Calculated properties

ωB97X-D3(BJ) predicts that gaseous GeI4⁻ (doublet, anion of: germanium tetraiodide) has a center–ligand internuclear distance R(Ge–I) of 2.634 Å, a minimum I-Ge-I angle of 109 ° and a max. bond angle I-Ge-I of 110 °. ωB97X-D3(BJ) gives gaseous GeI3⁺ (singlet, cation of: triiodogermyl radical) a center–ligand internuclear distance R(Ge–I) of 2.388 Å and an angle between two Ge–I bonds of 120 °. ωB97X-D3(BJ) predicts that the gas-phase protolysis GeCl4 + HI → GeCl3I + HCl has a new Ge–I bond length in the first product of 2.45 Å, a Mayer bond order of the first product's new germanium–iodine bond of 1.11, a partial atomic charge (Hirshfeld) on Ge in product 1 of 0.36 e, a r_H–Cl (new bond in product 2) of 1.28 Å and a second-product Mayer bond order for the newly created H–Cl bond of 0.99.